Simulation summary

* MgMnO3 (R-3), start: r²SCAN: spin-polarised G0W0@r²SCAN E(lowest empty d) − E_CBM (G0W0, r2SCAN starting point) 0.00 eV
* Hf3CN (Fddd), (012) surface: DFT (r2SCAN) vacuum work function 3.31 eV
* NiMn(BO3)2 (R-3): r²SCAN+U, from the elastic constants polycrystalline P-wave velocity VP 8.58 km/s, S-wave velocity VS of the polycrystalline aggregate 4.94 km/s, θD from the elastic constants Cij 783 K
* ZnTiN2 (I-42d), temperature: 300: Boltzmann equation in r²SCAN direction-averaged lattice contribution to the thermal conductivity at 300 K from Boltzmann transport theory at the r2SCAN level 27.81 W/(m·K), lowest directional κL at 300 K (r2SCAN) 26.7 W/(m·K), κL anisotropy (max/min) at 300 K from the r²SCAN phonon BTE 1.13, average phonon broadening relative to mode frequency at 300 K from the BTE with the r2SCAN functional 1.13 %, off-diagonal share of the lattice thermal conductivity at 300 K from r2SCAN Boltzmann transport 0.72 %
* Zn4Sn3O10 (Pmn21): DFT (r2SCAN) E_f -1.74 eV atom⁻¹
* Li5In10As (P4/mmm): r²SCAN+rVV10 hyperbolic bandwidth 0.00 eV, metric chroma (C*) 1, lightness index L* 92, CIELAB red–green component -1, b* color value (+ yellow, − blue) 0.0, smallest principal plasma frequency ħω_p 3.13 eV
* CsMnGaF7 (C2), temperature: 300: Boltzmann equation in PET-OMat, on a structure that the potential relaxed and DFT didn't mean relative phonon linewidth at 300 K (BTE, machine-learning potential) 5.43 %, fractional contribution of the wave-like channel to κph at T = 300 K from the BTE using a machine-learning potential (MLP) 57.06 %, 4-phonon scattering normalised by total scattering for heat-transporting modes at 300 K (phonon Boltzmann equation, MLFF) 14.9 %, phonon mean free path at which the normalized cumulative κL reaches 0.5 (BTE with an MLFF, T = 300 K) 1.4 nm
* pyrochlore Gd2Sn2O7: DFT (r2SCAN) volume per atom 13.1 Å3/atom
* In2Se3 (R3m), temperature: 600, bands: hse06, carriers: holes, doping: 19: r²SCAN's bands fitted to HSE06's (with spin-orbit coupling) input bandgap (HSE06+SOC) 1.29 eV
* ZnGaSbTe (R3m): r²SCAN+rVV10 volume per atom 28.3 Å3/atom
* AlSbTeS2 (Cmc21): optB88-vdW mass density 4.19 g/cm³, decomposition energy (negative if stable) 144 meV per atom
* NiCu4Al5 (C2/m), (010) slab, no spin: DFT (r2SCAN) surface energy σ 1.57 J/m^2